Q: What does r2SCAN+rVV10 give for a single layer of MoS2 in which 8.6 S per nm² have been exchanged for F (A = 1.40 nm² per surface cell) (remark: a rebuilt layer, which a real surface needn't reach)?
A: The Bader charge state (average net charge) of newly added F attached to 3 Mo is -0.75 e and the mean F-Mo bond length for added fluorine bonded to 3 Mo is 2.237 Å.